Computed values

Calculations on C bound to the Si vacancy in titanium disilicide (#63) (lowest in energy of the symmetry-distinct Si sites) with PBEsol on rescaled r²SCAN geometries (remark: not checked against measurements) yield a common logarithm of the vacancy content per matrix atom that puts half of the C in C–vacancy complexes at 100 °C of -19.7, a common logarithm of the vacancy content per matrix atom that puts half of the C in C–vacancy complexes at 400 °C of -11.4 and a common logarithm of the vacancy content per matrix atom that puts half of the C in C–vacancy complexes at 800 °C of -7.5.
With DFT-r2SCAN, we obtain for vacancy-trapped carbon in tantalum (#136) (lowest in energy of the symmetry-distinct Ta sites) (remark: not checked against measurements; includes the vacancy's move to another kind of site) a common logarithm of the vacancy content per matrix atom that puts half of the C in C–vacancy complexes at 100 °C of -4.9, a common logarithm of the vacancy content per matrix atom that puts half of the C in C–vacancy complexes at 400 °C of -2.9 and a common logarithm of the vacancy content per matrix atom that puts half of the C in C–vacancy complexes at 800 °C of -1.9.
Calculations on vacancy-trapped carbon in cobalt (#194) (ferromagnetic phase) with RPBE (remark: not checked against measurements) yield a common logarithm of the vacancy content per matrix atom that puts half of the C in C–vacancy complexes at 100 °C of -4.4, a common logarithm of the vacancy content per matrix atom that puts half of the C in C–vacancy complexes at 400 °C of -2.9 and a common logarithm of the vacancy content per matrix atom that puts half of the C in C–vacancy complexes at 800 °C of -2.2.
With r²SCAN+rVV10 on rescaled r²SCAN geometries, we obtain for C bound to the N vacancy in divanadium nitride (#162) (lowest in energy of the symmetry-distinct N sites) (remark: not checked against measurements; the lowest interstitial has a host atom off its site, which may take a high barrier to reach; in the undisturbed crystal it would dissolve less, bind to vacancies more strongly and perhaps move faster) a common logarithm of the vacancy content per matrix atom that puts half of the C in C–vacancy complexes at 100 °C of -30.4, a common logarithm of the vacancy content per matrix atom that puts half of the C in C–vacancy complexes at 400 °C of -16.8 and a common logarithm of the vacancy content per matrix atom that puts half of the C in C–vacancy complexes at 800 °C of -10.5.
Calculations on C trapped at a vacancy of B in HfB2 (P6/mmm) with PBEsol on rescaled r²SCAN geometries (remark: not checked against measurements) yield a common logarithm of the vacancy content per matrix atom that puts half of the C in C–vacancy complexes at 100 °C of -87.5, a common logarithm of the vacancy content per matrix atom that puts half of the C in C–vacancy complexes at 400 °C of -48.6 and a common logarithm of the vacancy content per matrix atom that puts half of the C in C–vacancy complexes at 800 °C of -30.6.